Computed values

AlF3 (1 1 0) surface (No. 221), outermost layer half a layer of F, subsurface AlF by DFT (r2SCAN) → occupied surface-state energy relative to the VBM 2.08 eV, average surface stress (f_xx + f_yy)/2 (positive in tension) -1.1 N/m
HfZrO4 (No. 7), Al-vacancy pair (Al(Hf)–V(O)), compositionally ordered alloy by hybrid DFT (HSE06) (remark: shallow levels aren't counted) → most positive stable charge state 2 e, minimum stable charge -3 e
orthorhombic Zr2WO4(PO4)2, C-on-O substitution (C(O)), 8d site (0.07, 0.35, 0.87) by r2SCAN with HSE06 band edges → number of singly occupied orbitals in the -2 charge state 0.00
BaCaCrF7 (0 0 1) surface (No. 13), outermost layer 3 F, subsurface Ba by r2SCAN+U → F surface-atom displacement along the outward normal, referenced to the slab center -0.03 angstrom
Ag2ZnZr2F14 (C2/m), (100) surface, ending in AgF3 over Zr, from the bulk band edges by DFT (r2SCAN) → IP 8.4 eV
KTiCl3 (0 1 -1) surface (No. 1), outermost layer K2Cl3, subsurface K, from the bulk band edges by r2SCAN+U+rVV10 → E_vac − E_CBM 1.8 eV
Sr5As3H (P63/mcm), (0001) surface, ending in half a plane of Sr2H over Sr3As3, from the bulk band edges by r2SCAN+rVV10 → E_vac − E_CBM 1.3 eV
pauflerite (VO(SO4)) by r2SCAN+U → formation energy per atom -1.9 eV per atom [measured: VO(SO4) (phase not stated): formation enthalpy -1309 kJ/mol, or -1.938 eV/atom (298 K)]
RbYS2 (R-3m), Y vacancy by r2SCAN+rVV10 with HSE06 band edges (remark: further charges may be stable) → ε(+/3+) − E_v 0.43 eV, E_c − ε(+/3+) 2.83 eV, ε(3-/2-) − E_v 1.69 eV, E_c − ε(3-/2-) 1.58 eV
Zn3BeTe4 (No. 215), H interstitial defect (H(i)), in the growth limit that most favours this defect by r2SCAN+rVV10 with HSE06 band edges → defect formation energy with E_F halfway between the VBM and CBM 1.62 eV
Co3Ga (Pmmn), (001) surface, ending in CoGa over 2 Co by DFT (r2SCAN) → local moment on the cobalt atoms nearest the surface 2.06 μB
MnFe3O5 (Cmcm), (001) surface, ending in MnO over O, from the bulk band edges by r2SCAN+U → IP 5.0 eV
TiS2 (No. 166), Ga-on-Ti substitution (Ga(Ti)), in the growth limit that most favours this defect by r2SCAN+rVV10 with HSE06 band edges (remark: further charges may be stable) → formation energy at the VBM for charge state +1 1.68 eV, formation energy at the VBM for charge state -1 1.53 eV
podlesnoite (BaCa2(CO3)2F2), S-on-F substitution (S(F)) by r2SCAN with HSE06 band edges → free-to-bound emission linewidth at 300 K (electron capture in charge state 0) 0.67 eV
Rb2Pd3Se4 (Fddd), N on Se's site by hybrid DFT (HSE06) → ε(-/0) − E_v 1.10 eV, E_c − ε(-/0) 0.53 eV
MgZn2Se3 (No. 9), Al-on-Zn substitution (Al(Zn)), crystallographic site 4a located at 0.0, 0.42, 0.0 by DD-RSH-CAM → ε(0/+) − E_v 3.48 eV, E_c − ε(0/+) 0.03 eV
Sr3CuRhO6 (C2/c) by DFT (r2SCAN) → cell volume per atom 14 Å³/atom
CuCdVO4 (0 1 0) surface (No. 63), outermost layer 2 O, subsurface Cu, from the bulk band edges by hybrid DFT (HSE06) → E_vac − E_CBM 4.1 eV
AgCuIn2Te4 (1 1 0) surface (No. 82), outermost layer Te, subsurface AgIn, from the bulk band edges by hybrid DFT (HSE06) → E_vac − E_CBM 4.3 eV
InxAl1−xP (x = 0.631) (No. 216), random solid solution by r2SCAN+rVV10 → cell volume per atom 23 Å³/atom
TiIrPtAl (1 1 2) surface (No. 119), outermost layer TiIrPtAl, subsurface TiIrPtAl by DFT (r2SCAN) → electron work function 4.5 eV
HfS2 (No. 227), N-on-S substitution (N(S)), in the growth limit that most favours this defect by r2SCAN with HSE06 band edges → defect formation energy with E_F halfway between the VBM and CBM 1.40 eV
Zr6PdBi2 (10-10) surface (No. 189), outermost layer Zr, subsurface Bi by DFT (r2SCAN) → Zr surface-atom displacement along the outward normal, referenced to the slab center -0.36 angstrom
Y2MgGe2 (1 1 0) surface (No. 127), outermost layer half a layer of Mg, subsurface Y by DFT (r2SCAN) → electron work function 3.4 eV